DFT (r2SCAN) gives Y2Fe2Al (space group Immm) an average Bader charge of Y of 1.45 e, an average Bader charge of Fe of -1.40 e and an average Bader charge of Al of -0.09 e.

hybrid DFT (HSE06) gives RbZnScF6 (space group Imma) a computed minimum direct energy gap of 7.01 eV and a bandgap calculated with spin–orbit coupling (SOC) of 6.96 eV.

r2SCAN+U gives Ga₂Cr₄O₉ (space group P-3c1, no. 165) a Pugh's ductility index (B/G) of 1.99, a longitudinal speed of sound of 8.38 km/s, a shear sound velocity of 4.60 km/s, a mean sound velocity vm of 5.13 km/s, a Debye temperature (ΘD) of 715 K and a κL,min of 2.1 W m⁻¹ K⁻¹.

DFT (r2SCAN) predicts that primitive tetragonal erbium rhodium boride has an erbium 5d density of states at the Fermi energy per eV per erbium atom of 0.55, a rhodium 4d density of states at the Fermi energy per eV per rhodium atom of 0.54 and a boron 2p density of states at the Fermi energy per eV per boron atom of 0.26.

DFT (r2SCAN) gives Y₈FeGa₂ (space group C2/m, no. 12) a total magnetic moment per atom of 0.2 Bohr magnetons per atom.

DFT (r2SCAN) predicts that Pd₄PtAu (space group P4/mmm, no. 123) has a bare Drude plasma energy of 6.14 eV, a smallest eigenvalue of the unscreened plasma frequency tensor of 5.61 eV, a quasi-static Q_LSPR (−ε1/ε2) at 633 nm of 0.83, an opaque-surface solar absorptance α_sol of 26 %, a T_lum (film thickness 10 nm) of 23 % and a hyperbolic spectral bandwidth Δ(ħω) of 0.00 eV.

r2SCAN+rVV10 predicts that Cs6ReP4 (space group P63mc) has an electron occupation of the 5p subshell per cesium atom of 5.9, an occupied Cs 5p band centre relative to EF of -10.54 eV, an electron occupation of the 5d subshell per rhenium atom of 5.8, an occupied Re 5d band centre relative to EF of -3.92 eV, an electron occupation of the 3p subshell per phosphorus atom of 4.2 and an occupied P 3p band centre relative to EF of -2.64 eV.

DFT (r2SCAN) gives LaCu₄Al₂ (space group I4/mmm, no. 139) a hyperbolic spectral bandwidth Δ(ħω) of 0.00 eV and an average imaginary part of the interband relative permittivity (800–2500 nm) of 29.

DFT (r2SCAN) predicts that Ba2Zn3AlSn4 (space group P-4m2) has an electronic density of states N(EF) with SO coupling of 0.20 per eV per atom.

DFT (r2SCAN) predicts that SrSbAsO₆ (space group P312, no. 149) has a Pugh's ductility index (B/G) of 2.01, a longitudinal speed of sound of 6.00 km/s, a shear sound velocity of 3.29 km/s, a mean sound velocity vm of 3.66 km/s, a Debye temperature (ΘD) of 458 K and a κL,min of 1.2 W m⁻¹ K⁻¹.

DFT (r2SCAN) predicts that Cu2AsO4 (space group I41/amd) has a fractional change in magnetic moment per fractional change in volume of 0.15 and a bulk modulus of 34.7 GPa.

DFT (r2SCAN) predicts that Rh₄Zn₂SnGe (space group P4/mmm, no. 123) has a magnitude of the Ge quadrupole coupling constant of 7.77 MHz and a position of the highest-frequency peak in the germanium NQR spectrum of 1.29 MHz.

DFT (r2SCAN) predicts that YCo₃Si₇ (space group R-3c, no. 167) has a DOS at EF of 0.17 per eV per atom.

DFT (r2SCAN) predicts that TlCaGaO₄ (space group Cmcm, no. 63) has an electron occupation of the 6s subshell per thallium atom of 0.8, a DOS-weighted average of E − E_VBM over occupied Tl 6s states of -5.00 eV, an electron occupation of the 6p subshell per thallium atom of 0.7, a DOS-weighted average of E − E_VBM over occupied Tl 6p states of -2.41 eV, an electron occupation of the 4s subshell per gallium atom of 0.5 and a DOS-weighted average of E − E_VBM over occupied Ga 4s states of -4.75 eV.

DFT (r2SCAN) gives La₂Pd₂Al (space group C2/c, no. 15) a bulk modulus K of 80 GPa.

r2SCAN+U predicts that Mg31NiO32 (space group Pm-3m) has a stiffness coefficient c11 of 314 GPa, a stiffness coefficient c12 of 95.4 GPa and a stiffness coefficient c44 of 154 GPa.